crystal, case, theory, remark, result
the reaction SiBrI* → SiI* + Br* on Si-terminated C49-TiSi2(021) (axes a < c < b), -, harmonic transition-state theory on r²SCAN+rVV10//rev-vdW-DF2, the same calculation in rev-vdW-DF2 missed its lab check on barriers; the surface itself rearranges, "log10 of the forward rate coefficient in s⁻¹ at 200 °C 10.0; log10 of the forward rate coefficient in s⁻¹ at 300 °C 10.4; log10 of the forward rate coefficient in s⁻¹ at 400 °C 10.7; log10 of the reverse rate coefficient in s⁻¹ per surface site at 300 °C, for unit coverages of the reacting species 2.1"
monoclinic (P21/c) Hf0.5Zr0.5O2 with Y on 12.5% of the cation sites and compensating vacancies on 3.12% of the O sites, "clamped to the polar phase's (001) plane at +2% biaxial strain, in its own lowest orientation, one quasi-random Hf14Zr14Y4O62 cell", DFT-PBEsol, not checked against measurements, "⟨ε^S⟩, static relative permittivity 19.0; static permittivity normal to the film at fixed strain, with its long axis in the film's plane and its twofold axis in the film's plane 21.2; mean optical dielectric constant 4.95; lowest principal clamped static permittivity ε^S 16.6; intermediate principal component of the static permittivity tensor (clamped) 19.2; highest principal static relative permittivity at constant strain 21.2"
"MoO2(HBr)(NH)_ads → MoO2(NH)_ads + HBr_ads on Mo2N(001) (β phase, Mo/N surface termination)", -, rev-vdW-DF2, this method puts whole depositions too far uphill, "energy change of the surface reaction, each species adsorbed on its own -0.24 eV"
reaction Ru(C2H5)Cp(CO)2* → Ru(C2H5)Cp(CO)* + CO* on Ru(0001), -, RPBE//rev-vdW-DF2, -, "ETS − EIS, with the adsorbed reactant as initial state 0.06 eV; transition-state energy relative to the gas-phase reactant -0.29 eV"